Computed values

When YInN2 (P4/mmm, No. 123) is calculated with r²SCAN+rVV10, the YN–InN mixing energy (Fm-3m endmembers as reference) is 41.31 meV/atom.
We ran WC on YIn3N4 (Pm-3m, No. 221) (remark: doubtful: it includes the strain energy of another functional's geometry) and found that its YN–InN mixing energy (Fm-3m endmembers as reference) is 34.80 meV/atom.